Computed values

harmonic transition-state theory on optB88-vdW//rev-vdW-DF2 run on CHCCH(O)CHCCH* + O* -> CHCCHCH(O)CC* + OH* on Rh (100) (remark: the same calculation in rev-vdW-DF2 missed its lab check on barriers) finished: log10 k_fwd (s⁻¹ per site, unit coverages) at 200 °C = -2.4, log10 k_fwd (s⁻¹ per site, unit coverages) at 300 °C = 0.2, log10 k_fwd (s⁻¹ per site, unit coverages) at 400 °C = 2.1, log10 of the reverse rate constant in s⁻¹ at 300 °C, per site at unit coverages = 2.4
harmonic transition-state theory on optB88-vdW//rev-vdW-DF2 run on CH3OH* → CH3O* + H* on Ru(10-15) at a p-cymene precoverage of 0.6 nm⁻², 1.69 nm² cell, cymene: p-cymene (remark: the same calculation in rev-vdW-DF2 missed its lab check on clean surfaces' barriers; the search may have missed a lower arrangement of the layer) finished: 200 °C forward rate constant, log10(k/s⁻¹) = 9.7, 300 °C forward rate constant, log10(k/s⁻¹) = 10.4, 400 °C forward rate constant, log10(k/s⁻¹) = 10.8, log10 of the reverse rate constant in s⁻¹ at 300 °C, per site at unit coverages = 0.7
harmonic transition-state theory on r²SCAN+rVV10//rev-vdW-DF2 run on the reaction CHCHCHC* + O* → CCHCHC* + OH* on Ir(100) (remark: the same calculation in rev-vdW-DF2 missed its lab check on barriers) finished: log10 k_fwd (s⁻¹ per site, unit coverages) at 200 °C = 5.8, log10 k_fwd (s⁻¹ per site, unit coverages) at 300 °C = 7.0, log10 k_fwd (s⁻¹ per site, unit coverages) at 400 °C = 7.9, log10 of the reverse rate constant in s⁻¹ at 300 °C, per site at unit coverages = 3.8
harmonic transition-state theory on r²SCAN+rVV10//rev-vdW-DF2 run on reaction MoO2(acac)2* → MoO2(CH3C(O)CHC(CH2)O)(acac)* + H* on Mo(321) precovered with 5.4 CH3 per nm², 1.67 nm² cell, acac: acetylacetonate (remark: the same calculation in rev-vdW-DF2 missed its lab check on clean surfaces' barriers; the layer rearranges into a higher form than its reference, and a lower one may exist; a stray imaginary mode, so a lower structure may lie near; the search may have missed a lower arrangement of the layer; may be too fast, as any rise to the separated fragments isn't counted) finished: 200 °C forward rate constant, log10(k/s⁻¹) = 8.0, 300 °C forward rate constant, log10(k/s⁻¹) = 9.1, 400 °C forward rate constant, log10(k/s⁻¹) = 9.8